Simulation summary

Mg4Se3S (space group P-43m) / SCAN / energy of mixing from MgSe and MgS in the F-43m structure 5.074 meV/atom